Calculated properties

DFT (r2SCAN) gives a Si-for-Hf substitution neighboring a Sn-for-Hf substitution (Si_Hf–Sn_Hf) in monoclinic HfO2 (charge 0, C1 symmetry, local vibrational mode: the highest of 3, mainly a stretch of O-Si) a fraction of the mode's kinetic energy on one O atom 1.65 Å from the defect Si atom of 0.57, a mode kinetic energy fraction on the defect Si of 0.29 and a fraction of the mode's kinetic energy on one O atom 1.67 Å from the defect Si atom of 0.03.

DFT (r2SCAN) gives a Si vacancy neighboring an interstitial H atom (V_Si–H_i) in beta-Si3N4 (charge -3, Cs symmetry, local vibrational mode: the 2nd highest of 2 found about its light atoms, a bend or wag of H across its bond to N) a mode kinetic energy fraction on the defect H of 0.54, a fraction of the mode's kinetic energy on one N atom 1.03 Å from the defect H atom of 0.34 and a polar angle θ of the displacement relative to c (defect H) of 90 degrees.

DFT (r2SCAN) predicts that substitutional Bi neighboring an interstitial N atom (Bi_Si–N_i) in Si-I (charge +2, Cs symmetry, local vibrational mode: the 2nd highest of 3) has a mode kinetic energy fraction on the defect N of 0.75, a fraction of the mode's kinetic energy on a Si atom 1.71 Å from the defect's N atom of 0.12, a fraction of the mode's kinetic energy on a Si atom 1.74 Å from the defect's N atom of 0.11 and a vibration angle of the defect's N atom from a ⟨111⟩ direction of 15 degrees.

DFT (r2SCAN) predicts that an As-for-Si substitution neighboring an interstitial H atom (As_Si–H_i) in 4H-SiC (4H polytype, charge 0, Cs symmetry, local vibrational mode: the 2nd highest of 3) has a mode kinetic energy fraction on the defect H of 0.94, a fraction of the mode's kinetic energy on a C atom 2.22 Å from the defect's H atom of 0.03 and a polar angle θ of the displacement relative to c (defect H) of 38 degrees.

DFT (r2SCAN) predicts that a C-for-O substitution (C_O) in c-In2O3 (charge +2, C1 symmetry, local vibrational mode: the 3rd highest of 3) has a fraction of the mode's kinetic energy on one O atom 1.27 Å from the defect C atom of 0.41, a fraction of the mode's kinetic energy on one O atom 1.30 Å from the defect C atom of 0.40 and a mode kinetic energy fraction on the defect C of 0.18.

DFT (r2SCAN) predicts that a P-for-N substitution neighboring an interstitial H atom (P_N–H_i) in hexagonal GaN (charge -1, Cs symmetry, local vibrational mode: the highest of 3, mainly a stretch of Ga-H) has a mode kinetic energy fraction on the defect H of 0.98 and a polar angle θ of the displacement relative to c (defect H) of 71 degrees.

DFT (r2SCAN) gives an interstitial H atom neighboring an interstitial H atom (H_i–H_i) in cuprite (Cu2O) (charge 0, C1 symmetry, local vibrational mode: the 5th highest of 6 found about its light atoms, a bend or wag of H across its bonds to Cu and Cu) (remark: the structure may be metastable in r2SCAN; the defect has a further local mode, which wasn't calculated) a fractional contribution to the mode kinetic energy from the defect's hydrogen closest to copper of 0.82, a fraction of the mode's kinetic energy on one O atom 0.98 Å from the defect H atom of 0.13 and an angle of the vibration direction to a ⟨111⟩ axis for the defect's hydrogen atom nearest to copper of 19 degrees.

DFT (r2SCAN) predicts that an O-for-As substitution neighboring an interstitial H atom (O_As–H_i) in zinc-blende AlAs in F-43m (charge 0, Cs symmetry, local vibrational mode: the 7th highest of 10 found about its light atoms, in a phonon gap) (remark: further local modes may be missing) has a fraction of the mode's kinetic energy on one Al atom 1.69 Å from the defect H atom of 0.35, a mode kinetic energy fraction on the defect O of 0.35, a mode kinetic energy fraction on the defect H of 0.03 and a vibration angle of the defect's O atom from a ⟨110⟩ direction of 17 degrees.

DFT (r2SCAN) gives a Si-for-Ga substitution (Si_Ga) in monoclinic ZnGaInO4 in P2/m (Ga and Zn ordered in rows, charge +1, Cs symmetry, local vibrational mode: the 2nd highest of 4) a mode kinetic energy fraction on the defect Si of 0.44, a proportion of the vibrational mode's kinetic energy carried by an O neighbour 1.66 Å away from the Si of the defect (greater share of 2 such neighbours) of 0.25 and a fractional contribution to the mode's kinetic energy from the smaller contributor of 2 oxygen atoms 1.66 Å from the defect's silicon of 0.25.

DFT (r2SCAN) predicts that substitutional S neighboring substitutional Sb (S_Ge–Sb_Ge) in diamond-cubic Ge (at the measured lattice, charge +1, C3v symmetry, local vibrational mode: the only one, 2-fold degenerate) has a mode kinetic energy fraction on the defect S of 0.52, a largest single-atom fractional contribution to the mode kinetic energy among the 3 Ge neighbors 2.39 Å away from the S of the defect of 0.08, a fraction of the mode's kinetic energy on a Ge atom 2.39 Å from the defect's S atom (2nd largest fraction among 3 such atoms) of 0.08 and a 3rd largest fractional contribution to the mode kinetic energy among the 3 Ge neighbors 2.39 Å away from the S of the defect of 0.08.

DFT (r2SCAN) predicts that substitutional Al neighboring substitutional B (Al_C–B_C) in cubic C in Fd-3m (charge 0, C3v symmetry, local vibrational mode: the only one, 2-fold degenerate) has a mode kinetic energy fraction on the defect B of 0.27, a largest single-atom fractional contribution to the mode kinetic energy among the 3 C neighbors 1.52 Å away from the B of the defect of 0.14, a fraction of the mode's kinetic energy on a C atom 1.52 Å from the defect's B atom (2nd largest fraction among 3 such atoms) of 0.14 and a 3rd largest fractional contribution to the mode kinetic energy among the 3 C neighbors 1.52 Å away from the B of the defect of 0.14.

DFT (r2SCAN) predicts that a Si-on-Hf antisite defect (Si_Hf) in zircon-type HfSiO4 (charge 0, Cs symmetry, local vibrational mode: the 4th highest of 4, mostly of atoms other than the defect's Si, in a phonon gap) (remark: the structure may be metastable in r2SCAN; may lie within the host's longitudinal optical band) has a mode KE fraction on one nearby Si of 0.02.

DFT (r2SCAN) gives a W vacancy neighboring an interstitial H atom (V_W–H_i) in 2H-WSe2 (2H polytype, at the measured lattice, charge -1, C2v symmetry, local vibrational mode: the 3rd highest of 3, a bend or wag of H across its bonds to W and W) (remark: the ground state's spin is unsure; may depend on the cell's size and k-points) a mode kinetic energy fraction on the defect H of 0.99 and a polar angle θ of the displacement relative to c (defect H) of 0 degrees.

DFT (r2SCAN) gives a Sr-for-Hf substitution neighboring an interstitial H atom (Sr_Hf–H_i) in monoclinic ZrHfO4 in Pc (polar orthorhombic phase, Hf and Zr in alternate (001) planes, charge -3, C1 symmetry, local vibrational mode: the highest of 3) a mode kinetic energy fraction on the defect H of 0.98.

DFT (r2SCAN) predicts that interstitial H next to interstitial N in wurtzite AlN in P63mc (charge 0, C1 symmetry, local vibrational mode: the 3rd highest of 4, mainly a stretch of N-N) has a mode kinetic energy fraction on the defect N of 0.61, a normalised kinetic energy distribution (KED) weight in the mode for a neighbouring N atom 1.46 Å away from the defect's N of 0.33, a fraction of the mode's kinetic energy on one Al atom 1.82 Å from the defect N atom of 0.03 and a polar angle θ of the displacement relative to c (defect N) of 9 degrees.

DFT (r2SCAN) predicts that a C-for-Al substitution neighboring a Ge-for-Al substitution (C_Al–Ge_Al) in sapphire (Al2O3) (charge +2, C3 symmetry, local vibrational mode: the 2nd highest of 2, mostly of atoms other than the defect's C) has a proportion of the vibrational mode's kinetic energy carried by an O neighbour 1.30 Å away from the C of the defect (greatest share of 3 such neighbours) of 0.33, a kinetic energy distribution (KED) fraction for the 2nd most contributing of 3 O atoms located 1.30 Å from the defect C of 0.33 and a KE(O)/KE(mode) for O at 1.30 Å from defect C (3rd highest ratio of 3 such atoms) of 0.33.

DFT (r2SCAN) gives a vacancy of O next to interstitial H in rutile TiO2 in P42/mnm (charge +1, C2v symmetry, local vibrational mode: the 2nd highest of 2) (remark: the perfect host has unstable modes in r2SCAN; the H fills the vacancy) a mode kinetic energy fraction on the defect H of 0.89 and a polar angle θ of the displacement relative to c (defect H) of 0 degrees.

DFT (r2SCAN) predicts that a C-for-Si substitution neighboring a Si vacancy (C_Si–V_Si) in α-quartz SiO2 in P3_221 (charge -4, C1 symmetry, local vibrational mode: the 2nd highest of 2) (remark: the structure may be metastable in r2SCAN; may lie within the host's longitudinal optical band) has a mode kinetic energy fraction on the defect C of 0.48, a fraction of the mode's kinetic energy on one O atom 1.33 Å from the defect C atom of 0.20, a fraction of the mode's kinetic energy on one O atom 1.35 Å from the defect C atom of 0.04 and a polar angle θ of the displacement relative to c (defect C) of 78 degrees.

DFT (r2SCAN) predicts that Cd on Ga's site next to interstitial H in zinc-blende GaP in F-43m (charge 0, C3v symmetry, local vibrational mode: the 3rd highest of 4, 2-fold degenerate, in a phonon gap) (remark: less sure, as it changed much in a smaller cell) has a mode kinetic energy fraction on the defect H of 0.27, a fraction of the mode's kinetic energy on a P atom 1.40 Å from the defect's H atom of 0.23, a mode KE fraction on one nearby P of 0.05, a fraction of the mode's kinetic energy on a nearby Ga atom (largest contribution among 3 such atoms) of 0.04, a modal KE fraction (nearby Ga, 2nd highest value of 3) of 0.04 and a fraction of the mode's kinetic energy on a nearby Ga atom (3rd largest contribution among 3 such atoms) of 0.04.